When MgHgTe2 (space group P3m1) is calculated with r2SCAN+SOC (remark: doubtful: it includes the strain energy of another functional's geometry), the enthalpy of formation is -0.63 eV/atom.

We ran r2SCAN meta-GGA on CsNaLiLaI6 (space group R3) and found that its enthalpy of formation is -1.76 eV/atom.

We ran DFT (PBEsol) on BaSb (space group P-6m2) and found that its enthalpy of formation is -0.97 eV/atom.

When LiIn2PS2 (space group I-4m2) is calculated with r2SCAN meta-GGA, the enthalpy of formation is -0.88 eV/atom.

We ran HSE06 hybrid DFT on TaCrC (space group P3m1) and found that its enthalpy of formation is 0.03 eV/atom.

When CsZnInBr4Cl2 (space group C2) is calculated with PET-OMAD-S (machine-learned potential), the enthalpy of formation is -1.25 eV/atom.

When Mg2Rh3In (space group Cmmm) is calculated with DFT-LDA, the enthalpy of formation is -0.49 eV/atom.

When Ti2SnO6 (space group P-31m) is calculated with WC, the enthalpy of formation is -2.64 eV/atom.

When BeCdSn2Sb4 (space group I-4) is calculated with r2SCAN meta-GGA, the enthalpy of formation is -0.04 eV/atom.

We ran DFT (PBEsol) on BaAg2Ga3 (space group P6/mmm) and found that its enthalpy of formation is -0.30 eV/atom.

When Sc5In3N8 (space group Immm) is calculated with PET-OMAD-S (machine-learned potential), the enthalpy of formation is -1.20 eV/atom.

When LuSbS4 (space group C2/c) is calculated with HSE06 hybrid DFT, the enthalpy of formation is -0.88 eV/atom.

When TiPdZn2 (space group Pmmn) is calculated with MACE-MPA-0 (machine-learned potential), the enthalpy of formation is -0.39 eV/atom.

When Cd3PbTe4 (space group Pmm2) is calculated with PET-MAD-S 1.6 (machine-learned potential), the enthalpy of formation is -0.49 eV/atom.

When TiPdGe (space group Pnma) is calculated with SOGGA, the enthalpy of formation is -0.82 eV/atom.

We ran MACE-MPA-0 (machine-learned potential) on Hf2Sn (space group I4/mmm) and found that its enthalpy of formation is -0.29 eV/atom.

We ran MS-B86bl on In4Al2NP5 (space group Pm) and found that its enthalpy of formation is -0.23 eV/atom.

When CdHgBe4S6 (space group P3m1) is calculated with DFT (PBEsol), the enthalpy of formation is -0.75 eV/atom.

When TiTaNiAu (space group P4mm) is calculated with r2SCAN meta-GGA, the enthalpy of formation is -0.34 eV/atom.

When cubic double perovskite Ba2BiTaO6 is calculated with DFT (PBEsol), the enthalpy of formation is -2.59 eV/atom.

We ran r2SCAN meta-GGA on Ca2Mg3Zn (space group R-3m) and found that its enthalpy of formation is -0.15 eV/atom.

We ran SCAN+rVV10 on La3AlC (space group Pm-3m) and found that its enthalpy of formation is -0.29 eV/atom.

When Sc2SSeTe (space group P21/m) is calculated with vdW-DF2, the enthalpy of formation is -1.65 eV/atom.

We ran HSE06 hybrid DFT on Zn2HfTiO6 (space group R3) and found that its enthalpy of formation is -2.61 eV/atom.

We ran r2SCAN meta-GGA on Mg3CdTeS3 (space group R3m) and found that its enthalpy of formation is -1.28 eV/atom.

We ran AM05 on YInSbAsO8 (space group I-4m2) and found that its enthalpy of formation is -1.68 eV/atom.

When LiGaSTe (space group Cc) is calculated with BLYP, the enthalpy of formation is -0.88 eV/atom.

When Na4GaI5 (space group C2/m) is calculated with PET-MAD-S 1.6 (machine-learned potential), the enthalpy of formation is -1.35 eV/atom.

We ran PET-OMAD-S (machine-learned potential) on Al4N3P (space group Cm) and found that its enthalpy of formation is -0.99 eV/atom.

We ran MACE-MPA-0 (machine-learned potential) on La2Co4AsP3 (space group Amm2) and found that its enthalpy of formation is -0.95 eV/atom.

We ran MACE-MPA-0 (machine-learned potential) on ZrCoNiZn (space group F-43m) and found that its enthalpy of formation is -0.31 eV/atom.

We ran MACE-MPA-0+D3(BJ) (machine-learned potential) on PbBi2SnO6 (space group R3) and found that its enthalpy of formation is -1.50 eV/atom.